Computed values

Calculations on the initial uptake of SiH4 with no inhibitor on Si0.5Ge0.5(100)-(2×1), with one Cl on each dimer atom versus amorphous SiO2 with 4.1 OH per nm² (precursor at 10 Pa) with transition-state theory on r2SCAN+rVV10 (no better than guessing on published processes) (remark: this method missed its lab check on sticking probabilities; first steps on ideal surfaces, not a film's selectivity; one patch of a glass that a learned potential made; the limits are for a further step that takes 1 s or no time; the slab has a lower form; this approach missed its lab check on selectivity) yield a lower limit of log10 of the uptake rate on Cl-terminated SiGe over that on SiO2 (400 °C) of -8.0, a lower limit of log10 of the uptake rate on Cl-terminated SiGe over that on SiO2 (500 °C) of -8.7, a lower limit of log10 of the uptake rate on Cl-terminated SiGe over that on SiO2 (600 °C) of -9.2, a upper limit of log10 of the uptake rate on Cl-terminated SiGe over that on SiO2 (400 °C) of -0.3, a upper limit of log10 of the uptake rate on Cl-terminated SiGe over that on SiO2 (500 °C) of -0.1 and a upper limit of log10 of the uptake rate on Cl-terminated SiGe over that on SiO2 (600 °C) of 0.0.